Simulation summary

hybrid DFT (HSE06) run on GaAs, Ga_As, charge +1, spin 3/2, about Td symmetry, nucleus: As with 4 Ga at 2.45 to 2.46 Å, 6.94 Å from the atom with the most spin, mean of 12 alike (remark: the ground state is unsure) finished: eQV_zz/h at the ⁷⁵As nucleus = -1.61 MHz, quadrupolar asymmetry parameter ηQ = 0.01, atomic spin population (Voronoi partitioning) = 0.002 electrons, p-projected spin magnetization within the atom's PAW sphere = 0.002 electrons